Simulation summary

Calculations on the gas-phase DEA reaction AlCl2(SH) + e⁻ → AlCl(SH) + Cl⁻ with ωB97M-V//ωB97X-D3(BJ) (remark: not checked against measurements) yield a thermochemical threshold energy at 0 K of 1.45 eV. Calculations on an O atom (bonded to 2 In and 2 Ga; to 1 In and 2 Ga without the defect; 2.90 Å from the defect) at interstitial H (charge -1; as H on metal; nearest metals Ga at 1.6 Å, Zn at 2.3 Å, Zn at 2.5 Å, In at 3.1 Å and Ga at 3.1 Å) in amorphous InGaZnO4 cooled from the melt at 270 K/ps with r²SCAN (remark: not checked against measurements; a learned potential made the glass; usually not the lowest form at this charge; without the cell's charged background, about 0.2 eV higher per unit of positive charge; with the core hole its sign may differ) yield an initial-state O 1s binding-energy shift (relative to its element's mean in the defect-free film) of 0.68 eV and an initial-state O 1s binding-energy shift (relative to the same atom without the defect) of -0.24 eV. Calculations on a homonuclear pair of neutral selenium atoms in isolation (lowest electronic state found, classical scattering, repulsive part of the potential, vs. center-of-mass energy) with scalar-relativistic MP2 (remark: not checked against measurements) yield a momentum-transfer cross section (at 100 eV) of 4.17 Å² and a momentum-transfer cross section (at 300 eV) of 2.56 Å². With PBEsol ΔSCF on r²SCAN+rVV10 geometries, we obtain for a C atom (bonded to O and Mo, and to Co of the surface) of intact adsorbed Mo(CO)6 on Si-terminated bare CoSi2(111) surface (outermost trilayer Si-Co-Si) (adsorbate coverage of 0.91 per nm²) (remark: its lab check passed, but had no case like this; at best metastable, as a reacted form is lower) a core-level C 1s binding energy (from the Fermi level, calibrated to one measured line) of 285.30 eV. With PBE0-D3(BJ)//ωB97X-D3(BJ), we obtain for the pre-reaction complex of the gas-phase insertion Nb(CH3)3Cl2 + SiH2 → Nb(SiH2Cl)(CH3)3Cl (spin multiplicity 1) (remark: not checked against measurements) an enthalpy at 298 K relative to the separated reactants of -109.4 kJ/mol. With r²SCAN, we obtain for magnesium interstitial in amorphous Ta2N (atom relaxed after insertion at the largest voids, unweighted mean over sites) (remark: a learned potential made the glass) a Bader charge of Mg (at rest) of 1.59 e, a Bader volume of Mg (at rest) of 5.0 Å³, a magnetic moment of Mg (at rest) of 0.0 μB and a distance from Mg to its nearest atom (at rest) of 2.06 Å. With LAK on r²SCAN geometries, we obtain for an O atom (bonded to 4 In; 3.02 Å from the defect) at an O vacancy holding two H (charge 0; as two H on metals; the missing O was bonded to 4 In; nearest metals In at 2.1 Å, In at 2.4 Å, In at 2.7 Å, In at 2.8 Å and In at 3.5 Å) in amorphous In2O3 (remark: such values missed their lab check; a learned potential made the glass; includes a lasting rearrangement of the glass) a quadrupole coupling C_Q of ¹⁷O of 1.63 MHz. Calculations on the band of the Si-Si stretch of SiH3 bonded to Si (one mode per cell) at the reacting site after the step Si2H6(g) → Si2H5* + H* (at neighbouring atoms of two dimers in one row (bare Si and bare Ge)) on clean 2×1-reconstructed Si(001) surface (cell area 2.4 nm²) with GGA-PBEsol (remark: the product may have lower forms) yield a mean length of the stretching bonds of 2.355 Å. With DD-r²SCAN, we obtain for the Li-Ti pair (LiAl–TiAl) in aluminum nitride AlN (lowest-energy configuration for each charge state) (remark: not checked against measurements) a lowest principal value of the elastic dipole (positive if it expands the crystal) (charge -2, Fermi level at the valence band top) of -7.8 eV, a middle principal value of the elastic dipole (positive if it expands the crystal) (charge -2, Fermi level at the valence band top) of 22.6 eV and a highest principal value of the elastic dipole (positive if it expands the crystal) (charge -2, Fermi level at the valence band top) of 22.8 eV. With ωB97M-V//r²SCAN+rVV10, we obtain for benzotriazole adsorbed on a free monolayer of MoS2 (coverage 0.72 per nm², intact) (remark: not checked against measurements) an adsorption energy (negative if bound) of -0.78 eV. Calculations on the gas-phase dissociative ionization e⁻ + WH2Cl3 → WH2Cl2 + Cl⁺ + 2 e⁻ with ωB97M-V//ωB97X-D3(BJ) (remark: not checked against measurements; a structure keeps a stray imaginary mode) yield a thermochemical threshold energy at 0 K of 16.47 eV. Calculations on the ligand transfer F* + Al(CH3)3 → CH3* + AlF(CH3)2, which hands CH3 to a top Sn atom (originally bonded to 6 F) on (001) facet of SnF4 (1.65 nm² surface cell) with transition-state theory on rev-vdW-DF2//r²SCAN+rVV10 (remark: r2SCAN+rVV10 missed its lab check on barriers; a higher saddle may lie on the way; a lower path may exist) yield a log10 of the rate of crossing the barrier in s⁻¹ (from the gas at 1 Torr, per free site, 150 °C) of 0.8, a log10 of the rate of crossing the barrier in s⁻¹ (from the gas at 1 Torr, per free site, 250 °C) of 0.5 and a log10 of the rate of crossing the barrier in s⁻¹ (from the gas at 1 Torr, per free site, 350 °C) of 0.3.